crystal & symmetry & case & method & remark & result \\
\hline
monoclinic GaInO4Zn & P2/m & sulfur substituting for oxygen, ordered cation arrangement, at the O site with 2 Ga and 2 Zn nearest neighbours, mean distance 2.03 Å, net magnetization 1 μB in charge state +1 and 0 μB in charge state 0, metastable structure in charge state 0 & HISS + one-dimensional multiphonon theory with HSE06 coupling & one charge is never the lowest (negative U); other routes probably dominate; depends on where the coupling is taken; such values missed their lab check badly, and real capture can be far faster & electron capture cross-section σn at 300 K via direct multiphonon emission, defect charge q = +1 before capture 6.5e-24 cm² \\
zinc-blende Si0.5Ge0.5 & F-43m & interstitial manganese atom, ordered alloy, total magnetic moment 4 μB for q = +1 and 3 μB for q = 0 & r2SCAN + one-dimensional multiphonon theory with HSE06 coupling & the spin is unsure; the carrier changes its orbital on the way; from an extrapolated curve; other routes probably dominate; such values missed their lab check badly, and real capture can be far faster & direct nonradiative multiphonon hole capture cross section at T = 300 K, initial charge state 0 8.5e-23 cm² \\
m-HfO2 & - & interstitial gold atom, N↑ − N↓ equivalent to 0 μB at q = +1 and 1 μB at q = 0 & HISS + one-dimensional multiphonon theory with HSE06 coupling & one charge is never the lowest (negative U); from an extrapolated curve; near or past the s-wave limit, so it only shows fast capture; such values missed their lab check badly, and real capture can be far faster & electron capture cross-section σn at 300 K via direct multiphonon emission, defect charge q = +1 before capture 1.4e-13 cm² \\
wurtzite GaN & - & interstitial rhodium atom, N↑ − N↓ equivalent to 2 μB at q = +1 and 1 μB at q = 0 & HSE06 + one-dimensional multiphonon theory & one vibration describes it poorly; other routes probably dominate; such values missed their lab check badly, and real capture can be far faster & electron capture cross-section σn at 300 K via direct multiphonon emission, defect charge q = +1 before capture 5.4e-16 cm²; electron capture cross-section σn at 150 K via direct multiphonon emission, defect charge q = +1 before capture 1.9e-18 cm²; electron capture cross-section σn at 450 K via direct multiphonon emission, defect charge q = +1 before capture 3.4e-15 cm²; nonradiative electron capture coefficient at 300 K, direct multiphonon emission, for a center initially in charge state +1 1.4e-08 cm³/s; activation energy of the electron capture cross-section near 300 K, charge state +1 0.15 eV \\
diamond cubic Si & - & rhodium at a substitutional site, N↑ − N↓ equivalent to 0 μB at q = +1 and 1 μB at q = 0 & HISS + one-dimensional multiphonon theory with HSE06 coupling & other routes probably dominate; such values missed their lab check badly, and real capture can be far faster & direct nonradiative multiphonon hole capture cross section at T = 300 K, initial charge state 0 1.3e-19 cm² \\
4H-CSi & - & magnesium-vacancy pair (Mg_{Si}–V_{C}), C at the h site, Si at the k site, total moment 1 μB for q = -1 and 0 μB for q = -2, metastable geometry for q = -1 & HISS + one-dimensional multiphonon theory with HSE06 coupling & such values missed their lab check badly, and real capture can be far faster & electron capture cross-section σn at 300 K via direct multiphonon emission, defect charge q = -1 before capture 3.3e-16 cm² \\
corundum (Al2O3) & - & interstitial carbon atom, N↑ − N↓ equivalent to 0 μB at q = 0 and 1 μB at q = -1 & HSE06 + one-dimensional multiphonon theory & a lower electronic state was found; depends on where the coupling is taken; such values missed their lab check badly, and real capture can be far faster & electron capture cross-section σn at 300 K via direct multiphonon emission, defect charge q = 0 before capture 1.9e-18 cm²; electron capture cross-section σn at 150 K via direct multiphonon emission, defect charge q = 0 before capture 1.1e-18 cm²; electron capture cross-section σn at 450 K via direct multiphonon emission, defect charge q = 0 before capture 4.4e-18 cm²; nonradiative electron capture coefficient at 300 K, direct multiphonon emission, for a center initially in charge state 0 3.6e-11 cm³/s; activation energy of the electron capture cross-section near 300 K, charge state 0 0.04 eV \\
quartz (O2Si) & P3221 & phosphorus substituting for silicon, total spin moment of 1 μB in the 0 charge state and 0 μB in the -1 charge state, with a metastable structure in the 0 charge state & DD-r2SCAN + one-dimensional multiphonon theory with HSE06 coupling & one charge is never the lowest (negative U); one vibration describes it poorly; such values missed their lab check badly, and real capture can be far faster & electron capture cross-section σn at 300 K via direct multiphonon emission, defect charge q = 0 before capture 1.5e-15 cm² \\